Formula; Space group; Case; Method; Workfunction [eV]
KAu3Sn3; Pmmn; (012) surface; DFT (r2SCAN); 4.0
TiRh; P4/mmm; (110) surface; r2SCAN+rVV10; 4.3
NiPtGe; Pnma; (112) surface, nonmagnetic calculation; DFT (r2SCAN); 5.0
Pt2B2N; I4/mmm; (112) surface; DFT-PBE; 5.3
TiAl3-type Pd3In; I4/mmm; (112) surface; r2SCAN+rVV10; 4.8
Ca3La8N9H2; C2/m; (401) surface; r2SCAN+rVV10; 2.3
ScZr2Po4Te2; C2/m; (001) surface; r2SCAN+rVV10; 5.2
HfSb2; Pnnm; (110) surface; DFT (r2SCAN); 4.6
BaTaN2; P4/nmm; (001) surface; DFT-PBE; 2.9
KRh2Pb2; I4/mmm; (001) surface; DFT-PBE; 1.5
BaRh2P2; I4/mmm; (001) surface; DFT-PBE; 1.6
Ba3Pd2Au2; Immm; (001) surface; DFT (r2SCAN); 2.1